Simulation summary

NaLuO2 (R-3m), neutral O vacancy
functional: r2SCAN with the RPA's correction
oxygen vacancy energy E_vac with the random-phase approximation (RPA) correction: 7.02 eV

CsInO2 (R-3m), neutral point defect V_O
functional: r2SCAN with the RPA's correction
oxygen vacancy energy E_vac with the random-phase approximation (RPA) correction: 4.89 eV

LaNiO3 (R-3c), neutral O vacancy
functional: r2SCAN with the RPA's correction
oxygen vacancy energy E_vac with the random-phase approximation (RPA) correction: 2.29 eV

HfZrO4 (P21), neutral O vacancy
functional: r2SCAN with the RPA's correction
oxygen vacancy energy E_vac with the random-phase approximation (RPA) correction: 6.72 eV

dolomite-type MgSn(BO3)2, neutral point defect V_O
functional: r2SCAN with the RPA's correction
oxygen vacancy energy E_vac with the random-phase approximation (RPA) correction: 5.88 eV

ScIn(BO3)2 (R-3), neutral O vacancy
functional: r2SCAN with the RPA's correction
oxygen vacancy energy E_vac with the random-phase approximation (RPA) correction: 6.29 eV

Sr2TiGeO6 (Fm-3m), neutral O vacancy
functional: r2SCAN with the RPA's correction
oxygen vacancy energy E_vac with the random-phase approximation (RPA) correction: 5.21 eV

K2MgNiSi2O7 (P312), neutral point defect V_O
functional: r2SCAN+U with the RPA's correction
oxygen vacancy energy E_vac with the random-phase approximation (RPA) correction: 6.22 eV